Calculated properties

We ran r²SCAN on Cd_Al (site 5 of 5) in tetragonal Ag3Al5 (space group P4mm) (site fraction 1/20) and found that its lattice constant a is 2.877 Å, its lattice constant c is 15.91 Å, its mean distance from the doped site to its 12 nearest neighbours is 2.891 Å and its change in volume per atom is 1.041 %. We ran r²SCAN on the (010) orthorhombic CuGe2As3 surface (space group Imm2) (5.9 Å slab) and found that its work function is 5.0 eV. When the (110) tetragonal ordered Hg0.5Zn0.5Te surface (space group I-42d) (8.9 Å slab) is calculated with PBEsol, the electron affinity is 3.9 eV. We ran LDA on triclinic TiAlNb2C4 (space group P-1) and found that its density of states within about 0.4 eV of the Fermi level is 0.229 states/eV per atom.